First-principles data

Formula	Case	Method	Remark	Result
hexagonal gallium mononitride	(Fe_{Ga}–B_{Ga}) defect complex, spin state with total moment 4 μB for defect charge +1 and 5 μB for defect charge 0	HISS	may be a broken-symmetry spin state; such values missed their lab check	effective vibrational quantum ħΩ at charge +1 along the generalized coordinate Q between charge states +1 and 0 38 meV; relaxation energy in charge state 0, from the equilibrium geometry of charge state +1 1.14 eV; mean number of phonons emitted (Huang–Rhys factor) on relaxing in charge state 0 from the charge +1 geometry 18; effective vibrational quantum ħΩ at charge 0 along the generalized coordinate Q between charge states +1 and 0 59 meV; luminescence band width at 0 K for capture of an electron by the defect with charge +1 0.33 eV
the gas-phase protolysis In(CH3O)Cl2 + CH3OH → In(CH3O)2Cl + HCl	-	collision-limit rate theory on ωB97M-V//ωB97X-D3(BJ)	this method missed its lab check on rates; no saddle was found, and the real rate may be far lower	base-10 logarithm of an upper bound on the probability of reaction per collision (100 °C, high-pressure limit) -12.8; base-10 logarithm of an upper bound on the probability of reaction per collision (200 °C, high-pressure limit) -10.3; base-10 logarithm of an upper bound on the probability of reaction per collision (300 °C, high-pressure limit) -8.7; base-10 logarithm of an upper bound on the probability of reaction per collision (400 °C, high-pressure limit) -7.6